Simulation summary

Task: estimate the r²SCAN result for the (001) surface plane of monoclinic K3NaCr2O8 (spin polarisation off).
Answer: surface energy 0.36 J m-2

Task: estimate the r²SCAN result for the (131) surface plane of K3 O6 Sb1 Sr2 (C2/m, #12).
Answer: surface energy 0.51 J m-2

Task: estimate the r²SCAN result for the (001) surface plane of Ag2 O3 S1 (P2_1/c, #14).
Answer: surface energy 0.37 J m-2

Q: What does r²SCAN+rVV10 give for the (102) surface plane of Cu3 Sb1 Te4 (I-42m, #121)?
A: The surface energy is 0.42 J m-2.

Q: What does r²SCAN give for the (114) surface plane of Ba1 Ge2 Zn2 (I4/mmm, #139)?
A: The surface energy is 0.70 J m-2.

Q: What does r²SCAN give for the (0001) surface plane of Ca1 O6 Sn1 Te1 (P312, #149)?
A: The surface energy is 0.89 J m-2.

Task: estimate the r²SCAN+rVV10 result for the (114) surface plane of Cu3 Ga1 Te4 (I-42m, #121).
Answer: surface energy 0.59 J m-2

Q: What does r²SCAN give for the (31-2) surface plane of Al14 Ca11 O32 (C2, #5) (remark: may be polar)?
A: The surface energy is 1.31 J m-2.

Q: What does r²SCAN give for the (110) surface plane of Au4 In9 Nd11 (Cmmm, #65)?
A: The surface energy is 0.92 J m-2.

Task: estimate the r²SCAN result for the (0001) surface plane of Ag3 O1 (P-31m, #162).
Answer: surface energy 0.95 J m-2

Q: What does r²SCAN+rVV10 give for the (0001) surface plane of As2 Se2 Te1 (R3m, #160)?
A: The surface energy is 0.20 J m-2.

Q: What does r²SCAN+rVV10 give for the (101) surface plane of Au1 Ba8 Bi5 (I-4, #82) (remark: may be polar)?
A: The surface energy is 0.66 J m-2.

Q: What does r²SCAN give for the (010) surface plane of Ga2 O10 Sb1 Sr2 Ta1 (P-1, #2)?
A: The surface energy is 1.17 J m-2.

Q: What does r²SCAN give for the (0001) surface plane of ilmenite-type MgGeO3?
A: The surface energy is 1.14 J m-2.

Q: What does r²SCAN+rVV10 give for the (21-34) surface plane of La3 O6 Sc1 (R-3, #148)?
A: The surface energy is 1.11 J m-2.

Task: estimate the r²SCAN result for the (041) surface of Ti2NbAl (Cmcm).
Answer: surface energy 2.21 J m-2

Task: estimate the r²SCAN result for the (010) surface plane of Al15 Rh7 Ti8 (Imm2, #44).
Answer: surface energy 2.06 J m-2

Task: estimate the r²SCAN+rVV10 result for the (010) surface plane of P1 Sb1 Sr2 Zn1 (Cmc2_1, #36).
Answer: surface energy 0.76 J m-2

Task: estimate the r²SCAN+rVV10 result for the (01-12) surface plane of Bi2 Mg1 O6 Sn1 (R3, #146).
Answer: surface energy 0.95 J m-2

Q: What does r²SCAN give for the (001) surface of TlICl4 (I4/mcm) (remark: may be polar)?
A: The surface energy is 0.38 J m-2.

Q: What does r²SCAN+rVV10 give for the (101) surface plane of O4 S3 Y4 (Amm2, #38)?
A: The surface energy is 1.16 J m-2.

Task: estimate the r²SCAN+rVV10 result for the (211) surface of ZnIn2SnSb4 (I-42m).
Answer: surface energy 0.62 J m-2

Q: What does r²SCAN+D4 give for the (0001) surface plane of Br2 S1 Sc2 (R-3m, #166)?
A: The surface energy is 0.10 J m-2.

Task: estimate the r²SCAN+rVV10 result for the (0001) surface plane of Nb6 S5 Te3 Tl1 (P-6, #174).
Answer: surface energy 1.02 J m-2